First-principles data

Q: What does PBEsol on HSE06 geometries give for Bi on Si's site next to Zn on Si's site in diamond cubic Si [Fd-3m] (charge 0, spin 1/2, about Cs symmetry, nucleus: Si with 3 Si at 2.33 to 2.35 Å and 1 Bi at 2.63 Å, 6.25 Å from the atom with the most spin) (remark: probably depends on the cell's size; the isotropic part lacks core polarization)?
A: The isotropic ²⁹Si hyperfine parameter A_iso is -2.00 MHz and the anisotropic part b of the silicon-29 hyperfine interaction (where A∥ = a + 2b) is -2.73 MHz.

Q: What does DD-PBE0 on HSE06 geometries give for a Mg-on-Si substitution adjacent to a B-on-Si substitution in 4H-SiC (4H polytype, charge -2, spin 1/2, on the quasi-cubic site of Si and the quasi-cubic site of Si, about C1 symmetry, nucleus: Si with 4 C at 1.87 to 1.91 Å, 1.88 Å from the atom with the most spin) (remark: the isotropic part lacks core polarization)?
A: The isotropic ²⁹Si hyperfine parameter A_iso is 26.8 MHz and the anisotropic part b of the silicon-29 hyperfine interaction (where A∥ = a + 2b) is 0.88 MHz.